r²SCAN run on tilasite (AsCaFMgO4), Bi on the Ca site, 1 out of 4 finished: substitution energy = 6.83 eV
LDA run on GeSiTa (P3_112) finished: volume = 14.8 Å³/atom
r²SCAN run on (001)-oriented AuMg8Rh2 surface (C2/m), 12.4 Å slab finished: work function = 3.08 eV
MACE-MPA-0 (machine-learned potential) run on GeMn4Sc4Si3 (Pm) finished: volume = 16.0 Å³/atom